First-principles data

crystal  theory  remark  Ea along the proposed path (from the adsorbed reactant) [eV]
elementary step CH3CHCH* + * → CH3CCH* + H* on Mo(321)  r2SCAN+rVV10//rev-vdW-DF2  the same calculation in rev-vdW-DF2 missed its lab check; no saddle was found on the path  0.18
the reaction RuO(CH2CHCHCH2)* → RuO* + CH2CHCHCH2* on Ru(10-15)  RPBE//rev-vdW-DF2  a bond is so stretched that an adsorbate may be little more than its pieces; the path may not begin at the reactant's pose; no saddle, as the path falls straight to the products  0.30